Formula, Symmetry, System, Method, Remark, Result
MgO, Fm-3m, "N on O's site next to interstitial H, charge 0", DFT-r2SCAN, -, Bader charge of O (mean over 3 atoms 4.0 Å from the defect's centre) -1.67 e
glassy SrTiO3, -, "reaction Ti-O + H2O → Ti-OH + H-O of one molecule with one Ti-O bond, for one 1.8 Å Ti–O bond chosen for a low-energy transition state, attacked Ti bonded to 5 O, leaving O bonded to 1 Ti and 3 Sr at 100°, 100° and 106° to that bond", r2SCAN+rVV10, a learned potential made the glass; the attacked bond doesn't fully break; a higher saddle may lie on the way, computed gap of the cell at Γ (at the transition state) 3.44 eV
surface reaction CH3CH2NHCH3* → CH3CHNHCH3* + H* on the Ni-terminated δ-Ni2Si(100) surface (axes b < a < c), -, -, harmonic transition-state theory on optB88-vdW//rev-vdW-DF2, the same calculation in rev-vdW-DF2 missed its lab check on barriers, "log10 of the forward rate constant in s⁻¹ (200 °C) 1.4; log10 of the forward rate constant in s⁻¹ (300 °C) 3.5; log10 of the forward rate constant in s⁻¹ (400 °C) 4.9; log10 of the backward rate constant in s⁻¹ (300 °C, per site at unit coverages) 7.4; log10 of the reaction probability per collision from the gas (300 °C) -0.5"
monoclinic Ga2O3, -, "N_O center, 3-fold O site (bonded to 2 tetrahedral Ga), q = +1, off-site N, without phonon–carrier scattering, defect density 1e20 cm⁻³", r2SCAN + T-matrix and Boltzmann transport, this method missed its lab check on dopants that give free carriers, mean phonon-defect scattering rate from the mass change alone (1.5 THz) 0.00029 ns⁻¹; mean phonon-defect scattering rate from the mass change alone (2 THz) 0.0010 ns⁻¹; mean phonon-defect scattering rate from the mass change alone (3 THz) 0.0050 ns⁻¹; mean phonon-defect scattering rate from the mass change alone (4 THz) 0.019 ns⁻¹; mean phonon-defect scattering rate from the mass change alone (6 THz) 0.92 ns⁻¹
"hydroxylated rutile SnO2(110), with 4.7 terminal OH and 4.7 bridging OH per nm², after replacing 0.8 OH per nm² by F", -, 1.29 nm² supercell, HSE06//r2SCAN+rVV10, sensitive to the slab's thickness, highest occupied level of the slab's upper half (relative to vacuum) -8.54 eV; lowest unoccupied level of the slab's upper half (relative to vacuum) -5.18 eV
amorphous In-Ga-Zn oxide (In:Ga:Zn = 1:1:2), -, "O atom (bonded to 2 In and 2 Zn; 2.70 Å from the defect) at an O vacancy holding one H (charge +1; as H on metal; the missing O was bonded to 3 In and 1 Zn; nearest metals Zn at 1.9 Å, In at 2.2 Å, In at 2.3 Å, In at 2.7 Å and Zn at 3.6 Å)", LAK on r2SCAN geometries, such values missed their lab check; a learned potential made the glass; includes a lasting rearrangement of the glass, quadrupole coupling C_Q of ¹⁷O 1.82 MHz
bare In0.5Ga0.5As(110), -, "etch step HF(g) → F (on 1 In) + H (on 1 As) (HF splitting its H-F bond, starting over In and As), 1.46 nm² cell", transition-state theory on rev-vdW-DF2//r2SCAN+rVV10, not checked against measurements; the alloy is an ordered stand-in, "log10 of the rate of crossing the barrier in s⁻¹ (from the gas at 1 Torr, per free site, 600 °C) 4.7; log10 of the rate constant of crossing the barrier in s⁻¹ (from the adsorbed state, 25 °C) 9.0; log10 of the rate constant of crossing the barrier in s⁻¹ (from the adsorbed state, 250 °C) 10.4; log10 of the rate constant of crossing the barrier in s⁻¹ (from the adsorbed state, 600 °C) 11.2"
the reaction RuCl2(CO)* → RuCl(CO)* + Cl* on Al-terminated RuAl(100), -, -, RPBE//rev-vdW-DF2, -, activation barrier from the adsorbed reactant 0.08 eV
substitutional nitrogen impurity (N_O) in amorphous InGaZnO4 prepared by melt quenching at 270 K/ps, -, "on the oxygen site formerly bound to gallium at 1.90 Å, zinc at 1.98 and 2.05 Å and indium at 2.19 Å", HSE06 (relaxed in HSE06), "a learned potential made the glass; not checked against measurements, and a related check on crystals missed; one site in one model", transition level below conduction band (+1/0) 0.82 eV; transition level below conduction band (0/-1) 0.87 eV; transition level above valence band (+1/-1) 1.83 eV; transition level above valence band (+1/0) 1.85 eV; transition level above valence band (0/-1) 1.80 eV
gaseous HfH, -, name: hafnium monohydride, ωB97M-V without VV10//ωB97X-D3(BJ), -, dipole moment 1.37 D
Si36N22C28H54 model of a-SiCN:H at 39 at% H, -, "reaction Si-N + HCl → Si-Cl + H-N of one molecule with one Si-N bond, arithmetic mean across 3 typical bonds", PBE0-D3(BJ) on r2SCAN+rVV10 geometries, "barely checked against measurements; the glass is a bond-switching model; probably about 0.2 eV too low, to judge by coupled cluster on molecules; many such bonds gave no path; at some sites a higher saddle may lie on the way", transition-state energy (relative to the free gas and the empty glass) 0.63 eV
"HfO2 in the tetragonal P42/nmc structure with Be replacing 3.12% of the cations, charge-balanced by vacancies on 1.56% of the O sites", -, "lattice-matched to the polar phase's (001) plane under -2% biaxial strain, own minimum-energy orientation, cation disorder from a single Hf31BeO63 SQS", DFT-PBEsol, "not checked against measurements; the tetragonal cell is distorted, and is tetragonal only on average", shortest edge of the pseudocubic cell 4.932 Å; middle edge of the pseudocubic cell 5.103 Å; longest edge of the pseudocubic cell 5.125 Å
CH3C(CH2)CH3 adsorbed on the Mo(110) surface, -, -, detailed balance with unit sticking on rev-vdW-DF2, this method missed its lab check on binding energies, log10 of the desorption rate constant in s⁻¹ (200 °C) 0.5; log10 of the desorption rate constant in s⁻¹ (300 °C) 3.5; log10 of the desorption rate constant in s⁻¹ (400 °C) 5.5
[VOF2(OH)(H2O)2] (solvent: water), -, "distorted octahedral, S = 0", ωB97M-V/SMD//B3LYP-D4 with no outer waters, -, intrinsic atomic orbital charge on V 1.55 e; mean intrinsic atomic orbital charge per F ligand -0.55 e; mean intrinsic atomic orbital charge per water ligand 0.13 e; intrinsic atomic orbital charge on the hydroxide ligand -0.30 e; intrinsic atomic orbital charge on the oxo ligand -0.41 e; intrinsic atomic orbital charge on the most positive H 0.437 e
appearance of Cl⁺ from gaseous IrOCl under electron impact (co-products: IrO + 2 e⁻), -, -, CCSD(T)//ωB97X-D3(BJ), not checked against measurements; some of this molecule's thresholds have a large triples correction; spin-contaminated; a ground state's spin is unsure, thermochemical threshold energy at 0 K 17.22 eV
hydroxylated α-Al2O3(0001) (15.3 bridging OH/nm²), -, "Zr atom (bonded to 4 Br, and to 3 O of the surface) of intact adsorbed ZrBr4, surface concentration Γ = 0.73 nm⁻²", HSE06 ΔSCF on r2SCAN+rVV10 geometries, not checked against measurements; less sure for a transition metal in a compound, core-level Zr 3d5/2 binding-energy shift (relative to Zr bonded to 4 Br in gaseous ZrBr4) -2.44 eV